Computed values

NbOF3 (niobium oxide trifluoride) (P212121, orthorhombic) was studied in r²SCAN, where its largest component of the Pockels tensor equals 2.57 pm/V, its (n³r)_max equals 14.2 pm/V and its maximum n³r/ε with ε along the applied field equals 1.15 pm/V.

Within r²SCAN, Ga2SbP (I-42d, tetragonal) is found to have a largest component of the Pockels tensor of 2.53 pm/V, a (n³r)_max of 108 pm/V and a maximum n³r/ε with ε along the applied field of 7.71 pm/V.

Within r2SCAN and r2SCAN+rVV10, BaSrMgSbAs (Cmc21) is found to have a largest component of the Pockels tensor of 2.31 pm/V, a (n³r)_max of 57.0 pm/V and a maximum n³r/ε with ε along the applied field of 3.94 pm/V.

CdC7H2O6·3H2O (P1, triclinic) was studied in r²SCAN, where its largest component of the Pockels tensor equals 2.26 pm/V, its (n³r)_max equals 12.1 pm/V and its maximum n³r/ε with ε along the applied field equals 2.20 pm/V.